Calculated properties

With PBE0-D3(BJ)//ωB97X-D3(BJ), we obtain for the gas-phase ion-pair formation e⁻ + GeMe3(NEt2) → GeMe3⁻ + NEt2⁺ (rearranged) + e⁻ (remark: not checked against measurements) a reaction threshold energy from thermochemistry at 0 K of 7.09 eV. Calculations on MoCl5 adsorbed on a full inhibitor layer of (dimethylamino)trimethylsilane (bound by SiMe3(NMe2) + H* → SiC3H9* + C2H7N; 2.8 per nm²) on amorphous SiO2 with 4.1 OH per nm² (1.45 nm² cell) with transition-state theory on HSE06-D3(BJ)//r2SCAN+rVV10 (remark: not checked against measurements; one patch of a glass that a learned potential made; the slab has a lower form; with estimated vibrations) yield a base-10 logarithm of the rate constant for desorption of the intact molecule in s⁻¹ at 250 °C of 10.9, a base-10 logarithm of the rate constant for desorption of the intact molecule in s⁻¹ at 400 °C of 12.2 and a base-10 logarithm of the rate constant for desorption of the intact molecule in s⁻¹ at 550 °C of 12.9.